tetragonal Tl4WO5 [I4/m, No. 87] was studied in DFT (r2SCAN), where its in-plane electron effective mass m*_ab equals 1.1 mₑ and its electron effective mass m_e* along the c direction equals 0.68 mₑ.
Within DFT (r2SCAN), monoclinic CsTlBeF4 [P21/m, No. 11] is found to have a distance between the nearest beryllium and fluorine atoms of 1.55 Å, a distance between the nearest thallium and fluorine atoms of 2.65 Å and a distance between the nearest cesium and fluorine atoms of 3.06 Å.
Within r2SCAN+rVV10, monoclinic BaBi2 [P21/m, No. 11] is found to have a R at λ = 450 nm of 51 %, a R at λ = 550 nm of 49 %, a R at λ = 633 nm of 48 % and a R at λ = 650 nm of 48 %.
Within r2SCAN shifted to the HSE06 gap, rhombohedral PdRhF6 [R-3, No. 148] is found to have a refractive index for 589 nm light polarised normal to the c axis of 2.28 and a refractive index at 589 nm for light polarized along c of 3.01.
hexagonal LaCu2Ga3 [P6/mmm, No. 191] was studied in DFT (r2SCAN), where its product of resistivity and electron mean free path along the least favourable axis equals 16.6 ×10⁻¹⁶ Ω m².
Rb2AcPuO6 [Fm-3m] was studied in r2SCAN+U, where its formation enthalpy equals -2.66 eV per atom.
Within DFT (r2SCAN), trigonal Zr2CoCuSn2 [P3m1, No. 156] (remark: metallic, and in good metals electrons carry most of the heat) is found to have a ratio of bulk to shear moduli (K/G) of 1.66, a longitudinal acoustic velocity of 5.08 km s⁻¹, a S-wave velocity V_S of 2.93 km s⁻¹, an average elastic wave velocity v_m of 3.26 km s⁻¹, a Debye temperature of 366 K and a minimum lattice thermal conductivity of 0.87 W/(m·K).
Within r2SCAN shifted to the HSE06 gap, monoclinic CaPbCdO2Cl2 [Cm, No. 8] is found to have a refractive index at 589 nm nearly parallel to a* of 2.00, a n at 589 nm along the indicatrix axis 9° from the crystallographic c axis of 2.04 and a refractive index n along [010] at λ = 589 nm of 2.05.
orthorhombic HfCu6Al6 [Immm, No. 71] was studied in DFT (r2SCAN), where its R at λ = 450 nm equals 55 %, its R at λ = 550 nm equals 57 %, its R at λ = 633 nm equals 58 % and its R at λ = 650 nm equals 58 %.
orthorhombic MnTiSb2O8 [Cmmm, No. 65] was studied in r2SCAN+U, where its energy above the convex hull equals 23 meV per atom, its calculated density equals 5.73 g/cm³ and its SOC-corrected formation energy equals -2.139 eV per atom.
triclinic C12H16Cl5N2Sb [P-1, No. 2] was studied in r2SCAN+rVV10, where its V/N equals 11.9 Å³/atom.
Within DFT (r2SCAN), orthorhombic MnB2 [Immm, No. 71] is found to have a shortest B–B distance of 1.78 Å and a distance between the nearest manganese and boron atoms of 2.04 Å.
monoclinic PbGe2Br6 [C2/m, No. 12] was studied in r2SCAN+rVV10, where its effective hole mass for density of states calculations equals 3.7 mₑ, its valence band effective density of states N_v at 300 K equals 1.8e+20 cm⁻³ and its energy separation between the two highest valence bands equals 0.01 eV.
Within DFT (r2SCAN), hexagonal Y3Mg3RhZn2 [P-62m, No. 189] is found to have an unscreened Drude ħω_p of 3.54 eV, a lowest unscreened intraband plasma energy over electric-field directions of 3.05 eV, a lowest plasmon frequency of 11.66 eV, a −ε_1/ε_2 at 633 nm of 0.56, a solar absorptivity of the opaque material of 37 % and a fraction of daylight transmitted by a 10-nm-thick film of 35 %.
Within hybrid DFT (HSE06), hexagonal La3BeAlS7 [P63, No. 173] is found to have a computed minimum direct band gap of 3.27 eV and a bandgap calculated with spin–orbit coupling (SOC) of 2.99 eV.
orthorhombic YNi2Cu10 [Fmmm, No. 69] was studied in DFT (r2SCAN), where its CIELAB lightness L* equals 83, its a* equals -1, its CIELAB yellow-blue coordinate b* equals 3 and its metric chroma C*_ab equals 3.